Computed values

We ran r²SCAN on HSE06 geometries on antisite Ga on the N sublattice in wurtzite gallium nitride (P63mc, no. 186) (charge -1, spin 1/2, about Cs symmetry, nucleus: Ga with 3 N at 1.93 to 1.96 Å and 1 Ga at 2.26 Å, 2.26 Å from the atom with the most spin) (remark: the isotropic part lacks core polarization; in a test radical the isotropic part was over 25% off the all-electron value) and found that its Fermi contact term for ⁶⁹Ga is 615 MHz and its anisotropic part (A∥ − a_iso)/2 of the ⁶⁹Ga hyperfine interaction is 58.6 MHz.
When a Cr-on-Ga substitution in beta-gallium oxide (C2/m, no. 12) (charge 0, spin 3/2, on the Ga site with 6 O at a mean 2.00 Å, about Cs symmetry, nucleus: Ga with 6 O at 1.94 to 2.08 Å, 3.08 Å from the atom with the most spin, mean of 2 alike) is calculated with HSE (remark: the isotropic part lacks core polarization), the Fermi contact term for ⁶⁹Ga is 15.7 MHz and the anisotropic part (A∥ − a_iso)/2 of the ⁶⁹Ga hyperfine interaction is 0.86 MHz.
When a Rh-on-Ga substitution in IGZO (P2/m, no. 10) (Ga and Zn ordered in rows, charge +1, spin 1/2, about Cs symmetry, nucleus: Ga with 5 O at 1.85 to 2.19 Å, 3.4 Å from the atom with the most spin, mean of 2 alike) is calculated with DD-PBE0 on HSE06 geometries (remark: the isotropic part lacks core polarization), the Fermi contact term for ⁶⁹Ga is 64.6 MHz and the anisotropic part (A∥ − a_iso)/2 of the ⁶⁹Ga hyperfine interaction is 5.91 MHz.